DFT results

A B–C defect pair (B_Si–Cᵢ) in 4H-carborundum (space group P6₃mc) (4H polytype, charge +1, Cs symmetry, local vibrational mode: the 2nd highest of 5) was studied in r2SCAN, where its harmonic wavenumber equals 1117 cm-1 and its harmonic wavenumber (¹³C in place of ¹²C at the defect's C) equals 1094 cm-1.
Within harmonic transition-state theory on rev-vdW-DF2, Mo(CH₃C(O)CC(CH₃)O)(acac)(ads) → Mo(acac)(ads) + CH₃C(O)CC(CH₃)O(ads) on Mo(110) (acac: acetylacetonate) (remark: this method missed its lab check on barriers; the barrier may be too low, as DFT didn't follow the whole path; the barrier may be far too high, as the path may not begin at the reactant's lowest pose; DFT didn't follow the whole path) is found to have a log10 of the forward rate constant in s⁻¹ (200 °C) of -4.2, a log10 of the forward rate constant in s⁻¹ (300 °C) of -1.1, a log10 of the forward rate constant in s⁻¹ (400 °C) of 1.1 and a log10 of the backward rate constant in s⁻¹ (300 °C, per site at unit coverages) of 1.0.
an additional H atom in a-Ru₅₀Ta₅₀ (mean over cells, no tunneling) was studied in PBEsol + harmonic transition-state theory on rescaled r2SCAN geometries and vibrations (remark: the same calculation in r2SCAN missed its lab check on diffusion barriers; for H in metallic glasses such barriers are mostly above the measured ones; a learned potential made the glass; may be off by several orders of magnitude), where its log10 of the diffusivity in m²/s (25 °C) equals -16.0, its log10 of the diffusivity in m²/s (100 °C) equals -14.1 and its log10 of the diffusivity in m²/s (400 °C) equals -10.6.
A vacancy of Si in HfSiO4 (space group I41/amd) (net spin 1 μB at charge -3 and 0 μB at charge -4, in a metastable form at charge -3) was studied in r2SCAN (remark: one charge is never the lowest (negative U); an unsure charge correction; from an extrapolated curve; such barriers missed their lab check, and real ones can be far lower), where its classical capture barrier from the configuration-coordinate curves (hole capture at charge -4) equals 0.63 eV.